First-principles data

1. Na₃Gd₂B₃O₉ in Amm2: r2SCAN shifted to the HSE06 gap n∞ 1.73, optical dielectric constant 2.99, refractive index n (λ = 589 nm) 1.75, long-wavelength birefringence 0.017, 589 nm birefringence 0.018, Abbe coefficient 54
2. K3As11 in Pbcn: r2SCAN+rVV10 average Bader volume per K atom 23.0 Å³, average Bader volume per As atom 31.9 Å³
3. Zn₈Co₄Y in I4/mmm: r²SCAN saturation magnetization 0.37 T, spin polarization of the density of states at the Fermi level 2 %
4. SnAlCa₂ in P2₁/m: r²SCAN theoretical band gap 0.0 eV